Calculated properties

Task: estimate the DFT (r2SCAN) result for ScZnGa (P6_3mc, hexagonal).
Answer: density 5.74 g/cm³, energy above competing phases -53 meV/atom, cohesive energy 3.40 eV/atom and states at Fermi level 0.15 per eV per atom

Q: What does DFT (r2SCAN) give for TiVN (Pnma, orthorhombic)?
A: The volume is 11 Å³ per atom.